DFT results

Within hybrid DFT (HSE06), Y<sub>2</sub>Mn<sub>2</sub>O<sub>5</sub> in Pnma is found to have a calculated E<sub>g</sub> of 2.99 eV.
BiSbSe<sub>4</sub> in R-3m was studied in r2SCAN+rVV10, where its calculated E<sub>g</sub> equals 0.00 eV.
Al<sub>2</sub>Si<sub>2</sub>O<sub>5</sub>(OH)<sub>4</sub> in Cc was studied in hybrid DFT (HSE06), where its calculated E<sub>g</sub> equals 7.14 eV.
S in C2 was studied in DD-RSH-CAM, where its calculated E<sub>g</sub> equals 4.33 eV. When S (Fddd) is measured, the band gap is 2.6 eV (300 K).
Ba<sub>3</sub>Hf<sub>2</sub>O<sub>7</sub> in I4/mmm was studied in DFT (r2SCAN), where its calculated E<sub>g</sub> equals 4.19 eV.
Within r2SCAN+U, LaCoInO<sub>5</sub> in Pbam is found to have a calculated E<sub>g</sub> of 1.39 eV.
Rh<sub>2</sub>WO<sub>6</sub> in P4<sub>2</sub>/mnm was studied in r2SCAN+rVV10, where its calculated E<sub>g</sub> equals 0.00 eV.
Within r2SCAN+U, MnF<sub>4</sub> in I4<sub>1</sub>md is found to have a calculated E<sub>g</sub> of 2.31 eV.